DFT results

| Crystal | Case | Theory | Remark | ΔEr averaged over coverage from 0 to this value [eV] | Mean energy change of the reaction on going from 3.5 nm⁻² to this coverage [eV] |
|---|---|---|---|---|---|
| initially bare Rh(100), after adsorbing 7.0 F per nm² | reaction 1/2 F2(g) → F(surface), 1.15 nm² cell | r²SCAN+rVV10 | this method missed its lab check; its electronic state is in doubt | -3.11 | -3.07 |